{"compound": "SiC", "space_group": "F-43m", "system": "interstitial Li at the Si core of the Lomer edge dislocation, Burgers vector 1/2⟨110⟩, line along ⟨110⟩, glide plane (001), core structure: 5/7 ring, one defect per 12.3 Å of line", "method": "r²SCAN", "remark": "the crystal between the cell's cores is strongly sheared", "nearest-neighbour distance of Li in the bulk, charge state +1 [Å]": 1.89, "Löwdin charge of Li in the bulk, charge state +1 [e]": 0.78}